compound  space group  case  functional  remark  result
single-layer MoS₂ with an amorphous Al₂O₃ overlayer  -  S atom (bonded to 3 Mo at 2.36 to 2.37 Å; 3.2 Å from the defect's centre; 1.4 Å into the monolayer MoS2 from the other interface) at an S vacancy (charge -2; spin moment 2 μB; 1.6 Å into the monolayer MoS2 from the interface) in a stack  HSE06 ΔSCF on HSE06+D3(BJ) geometries  atoms' shifts narrowly missed their lab check; one small model of the interface; the mean of any spin-split line  XPS binding-energy shift of S 2p from the same atom's defect-free value -1.10 eV
2H-WS2  P63/mmc  Mo on W's site next to interstitial H, 2H polytype, at the measured lattice, charge -1, atom: S with 1 H at 1.45 Å, 2 W at 2.42 to 2.43 Å and 1 Mo at 2.73 Å, 1.4 Å from the defect  HSE06 ΔSCF on r2SCAN geometries  such values missed their lab check, which had only other elements  ΔBE(S 2p) vs. defect-free bulk -0.15 eV
AlN  -  Mg replacing Al next to S replacing N, charge 0, atom: S with 3 Al at 2.19 Å and 1 Mg at 2.34 Å, part of the defect  r2SCAN ΔSCF  such values missed their lab check, which had only other elements  S 2p XPS chemical shift vs. S on the N site (q = +1) -0.79 eV; initial-state term of ΔE_B(S 2p) (reference: S on the N site, defect charge +1) -0.82 eV; S 2p XPS shift due to final-state effects (referenced to sulfur substituting for nitrogen in the +1 charge state) 0.03 eV
sphalerite (ZnS)  -  Cu replacing Zn, charge -1, atom: S with 3 Zn at 2.30 Å and 1 Cu at 2.31 Å, 2.3 Å from the defect  HSE06 ΔSCF on r2SCAN geometries  such values missed their lab check, which had only other elements  ΔBE(S 2p) vs. defect-free bulk -0.75 eV
4H-SiC  -  C antisite on the Si site next to S replacing C, 4H polytype, charge 0, on the C site with 4 Si at 1.88 to 1.90 Å and the Si site with 4 C at 1.88 to 1.89 Å, atom: S with 3 Si at 2.13 to 2.14 Å and 1 C at 2.65 Å, part of the defect  HSE06 ΔSCF on r2SCAN geometries  such values missed their lab check, which had only other elements  S 2p XPS chemical shift vs. S on the C site (q = +2) -1.82 eV
amorphous SiO2 on monolayer MoS2  -  S atom (bonded to 1 F at 1.57 Å and 3 Mo at 2.33 to 2.34 Å; bonded to the added F; 1.8 Å into the monolayer MoS2 from the interface) at an S vacancy with added 2 F (charge +2; 1.2 Å into the monolayer MoS2 from the interface) in a stack  r2SCAN ΔSCF on HSE06+D3(BJ) geometries  atoms' shifts narrowly missed their lab check; one small model of the interface; a final state kept from drawing electrons into an empty level  S 2p binding-energy shift relative to the defect-free monolayer MoS₂ mean line 3.76 eV
monoclinic HfO2  P21/c  In on Hf's site next to S on O's site, charge -1, on the O site with 3 Hf at 2.04 to 2.14 Å, atom: S with 1 In at 2.32 Å, 4 Hf at 2.41 to 3.10 Å and 6 O at 2.71 to 2.93 Å, part of the defect  PBEsol ΔSCF on r2SCAN geometries  such values missed their lab check, which had only other elements  S 2p XPS chemical shift vs. S on the O site (q = 0) -0.01 eV
2H-MoS₂  No. 194  C replacing S next to Ti replacing Mo, 2H polytype, at the measured lattice, charge 0, atom: S with 1 C at 2.01 Å, 2 Mo at 2.42 Å and 1 Ti at 2.43 Å, 2.0 Å from the defect  PBEsol ΔSCF on r2SCAN geometries  such values missed their lab check, which had only other elements; less sure, as charge may have moved towards the hole  ΔBE(S 2p) vs. defect-free bulk 0.50 eV